Calculated properties

* Mg2ZnSnO4 (space group C2/m, #12): HSE06 computed E_g (direct) 1.834 eV, median ħω of optical transitions 5.695 eV
* Fe2Pd2Ni3 (space group C2/m, #12): v2-sregTM electronic DOS in a window of about ±0.2 eV centered on the Fermi energy 0.880 states/eV per atom, near-E_F spin polarization -71.58 %, largest on-site spin moment 2.904 Bohr magnetons